Computed values

- LiNbO3 (space group C2/m, #12): DFT (PBEsol) mean distance between the lithium site and the 2 closest atoms 1.940 angstrom